Simulation summary

1. AlVO4 (F-43m): r2SCAN meta-GGA K_0 104 GPa
2. Ac2MnTcO6 (Pmma): r2SCAN meta-GGA enthalpy of formation -2.81 eV/atom